Calculated properties

Task: estimate the r2SCAN meta-GGA result for a neutral Rh vacancy in RhFe7 (No. 229) (supercell size: 32 atoms).
Answer: density of states within about 0.4 eV of the Fermi level 0.631 states/eV per atom, spin polarisation near the Fermi level -59.06 %, net spin moment of the cell 80.25 μB and largest spin moment on one atom 3.038 μB

Q: What does WC give for Pb2NiPtO6 (No. 146) (remark: not the ground state)?
A: The density of states within about 0.4 eV of the Fermi level is 0.371 states/eV per atom, the spin polarisation near the Fermi level is -31.01 % and the largest spin moment on one atom is 1.374 μB.